Computed values

Q: What does DFT-HSE06 give for Ag2InGaO4 (P-31m) (remark: doubtful: it includes the strain energy of another functional's geometry)?
A: The energy relative to the ordered P-3m1 structure is -27.87 meV atom⁻¹.

Q: What does DFT-HSE06 give for Cu4P2O9 (No. 62) (using the Ni4P2O9 cell parameters)?
A: The highest spin magnetic moment among all atomic sites is 0.783 Bohr magnetons.

Q: What does DFT-r2SCAN give for LiBa2PtO6 (No. 123)?
A: The DOS within ~0.2 eV of E_F is 0.983 states/eV per atom.

Task: estimate the AM05 result for Li2AgF3 (No. 164) (external pressure of 4.5 GPa).
Answer: computed VBM–CBM gap 2.1 eV

Q: What does MS-B86bl give for MnIr3O8 (No. 166) (uniaxial [11-20] strain of -1%)?
A: The DOS within ~0.4 eV of E_F is 0.648 states/eV per atom, the spin polarisation near the Fermi level is 4.94 % and the highest spin magnetic moment among all atomic sites is 3.008 Bohr magnetons.

Experiment gives CaO2 (I4/mmm) a formation enthalpy of -659.4 kJ/mol (298 K).
Task: estimate the DFT-PBEsol result for calcium dioxide (No. 15).
Answer: ΔE_f -2.1 eV atom⁻¹

Task: estimate the BEEF-vdW result for Cd3Se2Te (No. 10) (remark: doubtful: it includes the strain energy of another functional's geometry).
Answer: ΔE_f -0.4 eV atom⁻¹

Task: estimate the DFT-PBEsol result for Ni3Pd3InSn (No. 6) (under biaxial strain of +2% in the (010) plane, other dimensions fixed).
Answer: DOS within ~0.2 eV of E_F 0.796 states/eV per atom, strain-induced change in total energy 12.71 meV atom⁻¹ and average in-plane stress (tensile positive) 6.920 GPa